Computed values

| compound | case | functional | height of F above the clean surface's top atoms [Å] | distance from F to the nearest Ti [Å] | distance from F to the nearest other F of the layer [Å] | Bader charge of F [e] |
|---|---|---|---|---|---|---|
| interstitial F in the subsurface of Si/Ti-terminated Ti5Si3(0001) | the most weakly bound atom of an adsorbed layer of 10.4 F atoms/nm² (5 per cell), with the others left on the surface, most stable site 2.15 to 4.3 Å deep | rev-vdW-DF2 | -3.90 | 2.27 | 4.97 | -0.87 |